Relaxed structures from a DFT study of the reaction TaCl5 → TaCl4* + Cl* (dissociative adsorption) on bare TiN(100)

They can include metastable forms and reference structures, such as a clean host or a free molecule. Learned potentials proposed many of the starting structures, and made any amorphous part.

A slab (Cl5N52TaTi52), relaxed in r2SCAN+rVV10 with the first 52 atoms held:
110
Lattice="10.77 0 0 0 10.77 0 0 0 25" pbc="T T F"
N 0 0 6
Ti 2.071 0.414 6
N 4.142 0.828 6
Ti 6.213 1.243 6
N 8.285 1.657 6
Ti 10.356 2.071 6
N 1.657 2.485 6
Ti 3.728 2.9 6
N 5.799 3.314 6
Ti 7.87 3.728 6
N 9.941 4.142 6
Ti 1.243 4.557 6
N 3.314 4.971 6
Ti 5.385 5.385 6
N 7.456 5.799 6
Ti 9.527 6.213 6
N 0.828 6.628 6
Ti 2.9 7.042 6
N 4.971 7.456 6
Ti 7.042 7.87 6
N 9.113 8.285 6
Ti 0.414 8.699 6
N 2.485 9.113 6
Ti 4.557 9.527 6
N 6.628 9.941 6
Ti 8.699 10.356 6
Ti 0 0 8.112
N 2.071 0.414 8.112
Ti 4.142 0.828 8.112
N 6.213 1.243 8.112
Ti 8.285 1.657 8.112
N 10.356 2.071 8.112
Ti 1.657 2.485 8.112
N 3.728 2.9 8.112
Ti 5.799 3.314 8.112
N 7.87 3.728 8.112
Ti 9.941 4.142 8.112
N 1.243 4.557 8.112
Ti 3.314 4.971 8.112
N 5.385 5.385 8.112
Ti 7.456 5.799 8.112
N 9.527 6.213 8.112
Ti 0.828 6.628 8.112
N 2.9 7.042 8.112
Ti 4.971 7.456 8.112
N 7.042 7.87 8.112
Ti 9.113 8.285 8.112
N 0.414 8.699 8.112
Ti 2.485 9.113 8.112
N 4.557 9.527 8.112
Ti 6.628 9.941 8.112
N 8.699 10.356 8.112
N 0.003 0.003 10.238
Ti 2.09 0.448 10.223
Ti 6.179 1.261 10.223
N 8.282 1.655 10.24
Ti 10.376 2.074 10.219
Ti 7.851 3.725 10.219
N 9.944 4.144 10.24
Ti 1.277 4.538 10.223
Ti 5.366 5.35 10.223
N 7.453 5.796 10.238
Ti 9.535 6.216 10.22
N 0.831 6.624 10.238
Ti 2.903 7.022 10.219
N 4.972 7.453 10.24
Ti 7.044 7.863 10.22
N 9.113 8.284 10.233
Ti 0.412 8.706 10.221
N 2.484 9.116 10.24
Ti 4.553 9.547 10.219
N 6.625 9.945 10.238
Ti 8.691 10.353 10.22
N 4.139 0.839 10.271
N 1.667 2.489 10.271
N 5.789 3.31 10.271
N 3.317 4.96 10.271
Ti 3.728 2.9 10.466
Ti 8.292 1.646 12.225
Ti 9.934 4.154 12.225
Ti 7.466 5.815 12.228
Ti 0.812 6.638 12.228
Ti 4.982 7.464 12.225
Ti 9.113 8.284 12.233
Ti 2.474 9.105 12.225
Ti 6.644 9.931 12.228
Ti 10.76 10.753 12.228
N 2.053 0.388 12.333
N 6.24 1.224 12.333
N 10.323 2.064 12.322
N 7.904 3.735 12.323
N 1.216 4.574 12.333
N 5.403 5.411 12.333
N 2.893 7.075 12.323
N 4.564 9.494 12.322
Ti 4.152 0.778 12.397
Ti 1.606 2.475 12.396
Ti 5.849 3.323 12.395
Ti 3.304 5.02 12.395
N 9.526 6.215 12.383
N 7.044 7.872 12.382
N 0.412 8.698 12.383
N 8.7 10.354 12.382
N 3.728 2.9 12.521
Ta 3.726 2.897 14.652
Cl 4.204 0.521 14.841
Cl 1.349 2.421 14.841
Cl 6.104 3.374 14.839
Cl 3.25 5.275 14.839
Cl 3.727 2.899 17.035

A slab (Cl5N52TaTi52), relaxed in r2SCAN+rVV10 with the first 52 atoms held:
110
Lattice="10.77 0 0 0 10.77 0 0 0 25" pbc="T T F"
N 0 0 6
Ti 2.071 0.414 6
N 4.142 0.828 6
Ti 6.214 1.243 6
N 8.285 1.657 6
Ti 10.356 2.071 6
N 1.657 2.485 6
Ti 3.728 2.9 6
N 5.799 3.314 6
Ti 7.87 3.728 6
N 9.942 4.142 6
Ti 1.243 4.557 6
N 3.314 4.971 6
Ti 5.385 5.385 6
N 7.456 5.799 6
Ti 9.527 6.214 6
N 0.828 6.628 6
Ti 2.9 7.042 6
N 4.971 7.456 6
Ti 7.042 7.87 6
N 9.113 8.285 6
Ti 0.414 8.699 6
N 2.485 9.113 6
Ti 4.557 9.527 6
N 6.628 9.942 6
Ti 8.699 10.356 6
Ti 0 0 8.112
N 2.071 0.414 8.112
Ti 4.142 0.828 8.112
N 6.214 1.243 8.112
Ti 8.285 1.657 8.112
N 10.356 2.071 8.112
Ti 1.657 2.485 8.112
N 3.728 2.9 8.112
Ti 5.799 3.314 8.112
N 7.87 3.728 8.112
Ti 9.942 4.142 8.112
N 1.243 4.557 8.112
Ti 3.314 4.971 8.112
N 5.385 5.385 8.112
Ti 7.456 5.799 8.112
N 9.527 6.214 8.112
Ti 0.828 6.628 8.112
N 2.9 7.042 8.112
Ti 4.971 7.456 8.112
N 7.042 7.87 8.112
Ti 9.113 8.285 8.112
N 0.414 8.699 8.112
Ti 2.485 9.113 8.112
N 4.557 9.527 8.112
Ti 6.628 9.942 8.112
N 8.699 10.356 8.112
N 0 0 10.233
Ti 2.069 0.422 10.22
N 4.141 0.832 10.24
Ti 6.21 1.263 10.219
N 8.282 1.66 10.237
Ti 10.349 2.069 10.221
N 1.661 2.488 10.237
Ti 3.747 2.934 10.223
Ti 7.836 3.747 10.223
N 9.939 4.142 10.24
Ti 1.263 4.56 10.218
Ti 9.508 6.21 10.218
N 0.832 6.629 10.24
Ti 2.934 7.023 10.223
Ti 7.023 7.836 10.223
N 9.109 8.282 10.237
Ti 0.422 8.701 10.22
N 2.488 9.11 10.237
Ti 4.56 9.508 10.218
N 6.629 9.939 10.24
Ti 8.701 10.348 10.22
N 5.796 3.324 10.271
N 3.324 4.975 10.271
N 7.446 5.795 10.271
N 4.975 7.446 10.271
Ti 5.385 5.385 10.466
Ti -0.001 -0.001 12.233
Ti 4.131 0.821 12.225
Ti 8.301 1.648 12.228
Ti 1.647 2.468 12.228
Ti 9.949 4.132 12.225
Ti 0.821 6.64 12.225
Ti 9.123 8.301 12.228
Ti 2.468 9.123 12.228
Ti 6.64 9.949 12.225
N 6.22 1.209 12.323
N 3.71 2.873 12.333
N 7.897 3.71 12.333
N 1.21 4.55 12.322
N 9.561 6.221 12.323
N 2.873 7.06 12.333
N 7.06 7.897 12.333
N 4.55 9.561 12.322
N 2.069 0.413 12.382
N 10.357 2.069 12.382
Ti 5.809 3.263 12.396
Ti 3.263 4.961 12.396
Ti 7.506 5.809 12.396
Ti 4.961 7.508 12.396
N 0.413 8.701 12.383
N 8.701 10.357 12.382
N 5.385 5.385 12.521
Ta 5.383 5.386 14.652
Cl 5.86 3.009 14.84
Cl 3.006 4.909 14.841
Cl 7.761 5.862 14.839
Cl 4.907 7.763 14.841
Cl 5.384 5.385 17.035

A slab (Cl5N52TaTi52), relaxed in r2SCAN+rVV10 with the first 52 atoms held:
110
Lattice="10.77 0 0 0 10.77 0 0 0 25" pbc="T T F"
N 0 0 6
Ti 2.071 0.414 6
N 4.142 0.828 6
Ti 6.213 1.243 6
N 8.285 1.657 6
Ti 10.356 2.071 6
N 1.657 2.485 6
Ti 3.728 2.9 6
N 5.799 3.314 6
Ti 7.87 3.728 6
N 9.941 4.142 6
Ti 1.243 4.557 6
N 3.314 4.971 6
Ti 5.385 5.385 6
N 7.456 5.799 6
Ti 9.527 6.213 6
N 0.828 6.628 6
Ti 2.9 7.042 6
N 4.971 7.456 6
Ti 7.042 7.87 6
N 9.113 8.285 6
Ti 0.414 8.699 6
N 2.485 9.113 6
Ti 4.557 9.527 6
N 6.628 9.941 6
Ti 8.699 10.356 6
Ti 0 0 8.112
N 2.071 0.414 8.112
Ti 4.142 0.828 8.112
N 6.213 1.243 8.112
Ti 8.285 1.657 8.112
N 10.356 2.071 8.112
Ti 1.657 2.485 8.112
N 3.728 2.9 8.112
Ti 5.799 3.314 8.112
N 7.87 3.728 8.112
Ti 9.941 4.142 8.112
N 1.243 4.557 8.112
Ti 3.314 4.971 8.112
N 5.385 5.385 8.112
Ti 7.456 5.799 8.112
N 9.527 6.213 8.112
Ti 0.828 6.628 8.112
N 2.9 7.042 8.112
Ti 4.971 7.456 8.112
N 7.042 7.87 8.112
Ti 9.113 8.285 8.112
N 0.414 8.699 8.112
Ti 2.485 9.113 8.112
N 4.557 9.527 8.112
Ti 6.628 9.941 8.112
N 8.699 10.356 8.112
N 10.769 -0.001 10.238
Ti 2.063 0.411 10.219
N 4.142 0.829 10.237
Ti 6.226 1.273 10.228
Ti 10.324 2.095 10.225
N 1.653 2.49 10.241
Ti 3.742 2.902 10.224
Ti 1.221 4.58 10.231
N 3.314 4.972 10.241
Ti 5.413 5.368 10.231
Ti 9.536 6.184 10.239
Ti 2.883 7.039 10.209
N 4.97 7.452 10.237
Ti 7.053 7.847 10.22
N 9.116 8.281 10.241
Ti 0.421 8.666 10.208
N 2.486 9.113 10.234
Ti 4.555 9.532 10.22
N 6.627 9.941 10.237
Ti 8.696 10.374 10.222
N 8.28 1.665 10.264
N 5.803 3.317 10.265
N 9.936 4.14 10.27
N 7.465 5.794 10.27
N 0.827 6.627 10.268
Ti 7.867 3.731 10.433
Ti 4.13 0.803 12.229
Ti 1.67 2.464 12.226
Ti 3.294 4.988 12.232
Ti 4.959 7.47 12.223
Ti 9.13 8.294 12.23
Ti 2.484 9.111 12.235
Ti 6.613 9.925 12.224
Ti 0.018 10.765 12.222
N 6.189 1.211 12.33
N 10.379 2.047 12.33
N 3.69 2.889 12.337
N 1.276 4.56 12.339
N 5.357 5.405 12.339
N 9.544 6.237 12.335
N 2.921 7.05 12.307
N 7.034 7.901 12.342
N 0.412 8.722 12.313
N 8.708 10.319 12.333
N 2.069 0.41 12.383
Ti 8.291 1.577 12.378
Ti 5.72 3.3 12.382
N 7.87 3.726 12.439
Ti 10.023 4.159 12.384
Ti 7.435 5.872 12.383
N 4.552 9.523 12.383
Ti 0.847 6.669 12.47
Ta 7.842 3.678 14.421
Cl 1.035 6.931 14.784
Cl 8.259 1.352 14.899
Cl 5.521 3.254 14.91
Cl 10.147 4.054 14.906
Cl 7.423 6.003 14.904

A slab (Cl5N52TaTi52), relaxed in r2SCAN+rVV10 with the first 52 atoms held:
110
Lattice="10.77 0 0 0 10.77 0 0 0 25" pbc="T T F"
N 0 0 6
Ti 2.071 0.414 6
N 4.142 0.828 6
Ti 6.214 1.243 6
N 8.285 1.657 6
Ti 10.356 2.071 6
N 1.657 2.485 6
Ti 3.728 2.9 6
N 5.799 3.314 6
Ti 7.87 3.728 6
N 9.942 4.142 6
Ti 1.243 4.557 6
N 3.314 4.971 6
Ti 5.385 5.385 6
N 7.456 5.799 6
Ti 9.527 6.214 6
N 0.828 6.628 6
Ti 2.9 7.042 6
N 4.971 7.456 6
Ti 7.042 7.87 6
N 9.113 8.285 6
Ti 0.414 8.699 6
N 2.485 9.113 6
Ti 4.557 9.527 6
N 6.628 9.942 6
Ti 8.699 10.356 6
Ti 0 0 8.112
N 2.071 0.414 8.112
Ti 4.142 0.828 8.112
N 6.214 1.243 8.112
Ti 8.285 1.657 8.112
N 10.356 2.071 8.112
Ti 1.657 2.485 8.112
N 3.728 2.9 8.112
Ti 5.799 3.314 8.112
N 7.87 3.728 8.112
Ti 9.942 4.142 8.112
N 1.243 4.557 8.112
Ti 3.314 4.971 8.112
N 5.385 5.385 8.112
Ti 7.456 5.799 8.112
N 9.527 6.214 8.112
Ti 0.828 6.628 8.112
N 2.9 7.042 8.112
Ti 4.971 7.456 8.112
N 7.042 7.87 8.112
Ti 9.113 8.285 8.112
N 0.414 8.699 8.112
Ti 2.485 9.113 8.112
N 4.557 9.527 8.112
Ti 6.628 9.942 8.112
N 8.699 10.356 8.112
N 0.004 0.001 10.232
Ti 2.096 0.427 10.208
Ti 6.183 1.255 10.226
N 8.277 1.659 10.24
Ti 10.353 2.068 10.221
N 1.661 2.488 10.239
Ti 3.751 2.903 10.243
Ti 7.838 3.743 10.23
N 9.942 4.141 10.238
Ti 1.269 4.56 10.223
Ti 9.509 6.21 10.22
N 0.832 6.63 10.238
Ti 2.934 7.029 10.224
Ti 7.022 7.842 10.227
N 9.109 8.285 10.236
Ti 0.422 8.703 10.219
N 2.487 9.111 10.238
Ti 4.556 9.533 10.22
N 6.627 9.94 10.241
Ti 8.693 10.353 10.217
N 4.141 0.83 10.266
N 5.797 3.318 10.272
N 3.323 4.968 10.271
N 7.449 5.797 10.264
N 4.972 7.453 10.263
Ti 5.383 5.384 10.432
Ti 8.312 1.649 12.229
Ti 1.652 2.461 12.233
Ti 9.958 4.129 12.225
Ti 0.816 6.646 12.224
Ti 9.124 8.309 12.226
Ti 2.467 9.125 12.233
Ti 6.636 9.959 12.23
Ti 10.763 10.766 12.224
N 2.044 0.409 12.312
N 6.225 1.215 12.338
N 3.711 2.877 12.333
N 7.904 3.713 12.332
N 1.213 4.551 12.341
N 9.565 6.224 12.333
N 2.874 7.059 12.334
N 7.063 7.902 12.326
N 4.552 9.543 12.281
N 10.358 2.068 12.383
Ti 5.812 3.233 12.384
Ti 3.238 4.97 12.385
N 5.389 5.379 12.435
Ti 7.534 5.823 12.379
Ti 4.962 7.517 12.381
N 0.413 8.706 12.383
N 8.701 10.359 12.381
Ti 4.115 0.793 12.476
Ta 5.419 5.44 14.422
Cl 3.936 0.545 14.784
Cl 5.962 3.165 14.909
Cl 3.112 4.925 14.906
Cl 7.73 5.941 14.9
Cl 4.919 7.742 14.893
